Formula & Space group & Case & observed & Method & Result \\
\hline
K7P3 & P21/m & - & - & r2SCAN+rVV10 & D$_{calc}$ 1.77 g/cm^3; energy relative to competing phases 46 meV/atom; cohesive energy per atom 2.08 eV atom⁻¹; total density of states (TDOS) at E$_F$ 0.25 per eV per atom \\
titanium diboride (TiB$_2$) & I4$_1$/amd & - & TiB2 (P6/mmm): cohesive energy 445 kcal/mol, or 6.43 eV per atom (derived from the formation enthalpy); TiB2 (hexagonal, P6/mmm): density 4.52 g/cm³ (theoretical density) & DFT (r2SCAN) & D$_{calc}$ 4.55 g/cm^3; cohesive energy per atom 6.78 eV atom⁻¹; total density of states (TDOS) at E$_F$ 0.048 per eV per atom \\
strontium copper tantalum oxide Sr$_2$CuTaO$_6$ & I4/m & - & - & r2SCAN+U & D$_{calc}$ 7.02 g/cm^3; energy relative to competing phases 26 meV/atom \\
ordered Ba$_{0.6}$Ca$_{0.4}$O & P1 & - & - & DFT (r2SCAN) & D$_{calc}$ 5.10 g/cm^3; energy relative to competing phases 52 meV/atom; cohesive energy per atom 5.34 eV atom⁻¹ \\
Ca3LaNi2Co2N4 & Cmm2 & - & - & DFT (PBEsol) & D$_{calc}$ 5.18 g/cm^3; energy relative to competing phases 16 meV/atom; total density of states (TDOS) at E$_F$ 0.48 per eV per atom \\
VAsO$_4$F & P2/c & - & - & r2SCAN+U+rVV10 & D$_{calc}$ 5.14 g/cm^3; energy relative to competing phases 91 meV/atom \\
CuFeRh2O5 & P-6m2 & - & - & r2SCAN+U & D$_{calc}$ 6.63 g/cm^3; energy relative to competing phases 20 meV/atom \\
Li2B2Se5 & C2/c & - & - & DFT (r2SCAN) & D$_{calc}$ 4.27 g/cm^3; energy relative to competing phases -8 meV/atom; cohesive energy per atom 3.74 eV atom⁻¹ \\
barium bismuth tin oxide Ba$_3$BiSnO$_4$ & P$\bar{1}$ & - & - & DFT (r2SCAN) & D$_{calc}$ 6.42 g/cm^3; energy relative to competing phases 48 meV/atom; cohesive energy per atom 4.80 eV atom⁻¹; total density of states (TDOS) at E$_F$ 0.05 per eV per atom \\
tetrahedral lithium iron dioxide & - & - & LiFeO2 (cubic, Fm-3m): density 4.368 g/cm³ (single crystal) & r2SCAN+U & D$_{calc}$ 3.56 g/cm^3; energy relative to competing phases 12 meV/atom \\
Zr$_2$AuIn$_2$ intermetallic & Pmm2 & - & - & DFT (r2SCAN) & D$_{calc}$ 9.04 g/cm^3; energy relative to competing phases 15 meV/atom; cohesive energy per atom 4.45 eV atom⁻¹; total density of states (TDOS) at E$_F$ 0.27 per eV per atom \\
Rb2K2ZrPo4 & P21/c & - & - & DFT (r2SCAN) & D$_{calc}$ 4.58 g/cm^3; energy relative to competing phases 2 meV/atom; cohesive energy per atom 3.00 eV atom⁻¹ \\
tantalum gold germanide Ta$_2$Au$_2$Ge & P4/m & - & - & DFT (r2SCAN) & D$_{calc}$ 15.89 g/cm^3; energy relative to competing phases 68 meV/atom; cohesive energy per atom 5.50 eV atom⁻¹; total density of states (TDOS) at E$_F$ 0.41 per eV per atom \\
hafnium aluminum silicide HfAl$_3$Si & P4/nmm & - & - & DFT (r2SCAN) & D$_{calc}$ 5.64 g/cm^3; energy relative to competing phases 129 meV/atom; cohesive energy per atom 4.58 eV atom⁻¹; total density of states (TDOS) at E$_F$ 0.28 per eV per atom \\
niobium nickel silicide Nb$_3$Ni$_2$Si$_3$ & Cmcm & - & - & DFT (r2SCAN) & D$_{calc}$ 7.18 g/cm^3; energy relative to competing phases 13 meV/atom; cohesive energy per atom 6.07 eV atom⁻¹; total density of states (TDOS) at E$_F$ 0.47 per eV per atom \\
NiSi$_2$S$_5$ & Cmcm & ISPIN = 1 & - & r2SCAN+rVV10 & D$_{calc}$ 2.34 g/cm^3; cohesive energy per atom 4.38 eV atom⁻¹ \\
SbS$_2$ & C2/m & - & - & r2SCAN+rVV10 & D$_{calc}$ 4.30 g/cm^3; energy relative to competing phases 7 meV/atom; cohesive energy per atom 3.24 eV atom⁻¹ \\
lanthanum(III) phosphate (LaPO$_4$) & Pnma & ISPIN = 1 & LaPO4 (monazite, P21/c): density 5.08 g/cm³ (calculated from cell) & r2SCAN+rVV10 & D$_{calc}$ 4.71 g/cm^3; cohesive energy per atom 6.50 eV atom⁻¹ \\
Bi2O3 & Fdd2 & - & Bi2O3 (P21/c): cohesive energy 1735.6 kJ/mol (298 K, enthalpy of atomisation at 298.15 K); Bi2O3 (bismite, P21/c): density 9 g/cm³ & DFT (r2SCAN) & D$_{calc}$ 6.34 g/cm^3; energy relative to competing phases 197 meV/atom; cohesive energy per atom 3.70 eV atom⁻¹ \\
SrB$_2$O$_3$(OH)$_2$ & P31m & - & - & r2SCAN+rVV10 & D$_{calc}$ 3.93 g/cm^3; energy relative to competing phases 198 meV/atom; cohesive energy per atom 5.57 eV atom⁻¹ \\
MgIrAs2Se6 & P-31m & - & - & r2SCAN+rVV10 & D$_{calc}$ 6.09 g/cm^3; energy relative to competing phases 166 meV/atom; cohesive energy per atom 3.53 eV atom⁻¹; total density of states (TDOS) at E$_F$ 0.67 per eV per atom \\
ferrous telluride (FeTe) & I$\bar{4}$m2 & - & FeTe (P4/nmm): density 6.8 g/cm³, cohesive energy 650 kJ/mol (heats of formation) & r2SCAN+rVV10 & D$_{calc}$ 5.53 g/cm^3; cohesive energy per atom 3.62 eV atom⁻¹ \\
AlBSF$_4$ & P2$_1$/c & - & - & r2SCAN+rVV10 & D$_{calc}$ 2.55 g/cm^3; energy relative to competing phases 60 meV/atom; cohesive energy per atom 5.25 eV atom⁻¹ \\
columbite titanium(IV) oxide & - & - & density 4.329 g/cm³ (TiO2 II (α-PbO2 type)) & r2SCAN+U & D$_{calc}$ 4.31 g/cm^3 \\
BaSrCrRuO$_6$ & P6$_3$mc & - & - & DFT (r2SCAN) & D$_{calc}$ 6.19 g/cm^3; cohesive energy per atom 5.41 eV atom⁻¹ \\
zinc blende beryllium monosulfide & F$\bar{4}$3m & - & density 2.36 g/cm³ (cubic, 298 K), cohesive energy 200.8 kcal/mol (zincblende) & r2SCAN+rVV10 & D$_{calc}$ 2.38 g/cm^3; energy relative to competing phases -1237 meV/atom; cohesive energy per atom 4.72 eV atom⁻¹ \\
thallium tungsten oxide Tl$_2$WO$_6$ & Pbcn & - & - & r2SCAN+rVV10 & D$_{calc}$ 9.81 g/cm^3; energy relative to competing phases 24 meV/atom; cohesive energy per atom 4.85 eV atom⁻¹ \\
Ti$_2$SeS$_2$ & C2/c & - & - & r2SCAN+rVV10 & D$_{calc}$ 4.33 g/cm^3; energy relative to competing phases 23 meV/atom; cohesive energy per atom 5.29 eV atom⁻¹; total density of states (TDOS) at E$_F$ 0.58 per eV per atom \\
cadmium gallium oxide CdGa$_2$O$_2$ & P2$_1$/c & - & - & DFT (r2SCAN) & D$_{calc}$ 5.89 g/cm^3; energy relative to competing phases 22 meV/atom; cohesive energy per atom 3.88 eV atom⁻¹; total density of states (TDOS) at E$_F$ 0.07 per eV per atom \\
WSb$_2$F & C2/m & - & - & r2SCAN+rVV10 & D$_{calc}$ 8.20 g/cm^3; energy relative to competing phases 86 meV/atom; cohesive energy per atom 4.48 eV atom⁻¹; total density of states (TDOS) at E$_F$ 0.36 per eV per atom \\
AlMo3N5 & C2/m & - & - & DFT (r2SCAN) & D$_{calc}$ 7.05 g/cm^3; energy relative to competing phases 54 meV/atom; cohesive energy per atom 5.68 eV atom⁻¹; total density of states (TDOS) at E$_F$ 0.13 per eV per atom \\
Ni2CdPb & Fm-3m & - & - & r2SCAN+rVV10 & D$_{calc}$ 11.65 g/cm^3; energy relative to competing phases 185 meV/atom; cohesive energy per atom 3.39 eV atom⁻¹; total density of states (TDOS) at E$_F$ 0.56 per eV per atom \\